## perovskite SrTiO3 with 2 N for O and 1 O vacancy in 8 formula units, lowest arrangement found, stress-free, space group Pm, pseudocubic axes a ≤ b ≤ c, single domain at 0 K and fixed strain
r2SCAN+rVV10 with PBEsol's Born charges and ε∞ results
remark: this method missed its lab check; functionals disagree on whether it's polar; the cell is polar, so this may be a frozen ferroelectric's response; omits the quantum motion that keeps real SrTiO3 non-polar
⟨εs⟩: 187
zero-frequency relative permittivity along a: 162
static κ along the b axis: 271
εc(0): 128

## bare molybdenum (110) facet, etch step CH3F(g) → CH3 (on 3 Mo) + F (on 3 Mo) (CH3F breaking its C-F bond), 1.12 nm² cell
rev-vdW-DF2//r2SCAN+rVV10 results
remark: not checked against measurements
reaction energy from the separated reactants to the product: -2.57 eV